Formula & Space group & Method & Formation energy from the elements [eV per atom] \\
\hline
CrVCoSi & F-43m & r2SCAN & -0.33 \\
AgBO2 (silver metaborate) & C2/c & RPA@r2SCAN & -1.63 \\
Pb2SnZnTe4 & Pm & MACE-MPA-0 (machine-learned potential) & -0.30 \\
Mg2InSc3Cu6 & Immm & PET-OMat-S (machine-learned potential) & -0.25 \\